Computed values

When CoRh2Mo3 (space group P-6m2) (under 8 GPa) is calculated with r²SCAN, the total magnetic moment per atom is 0.1 μB per atom.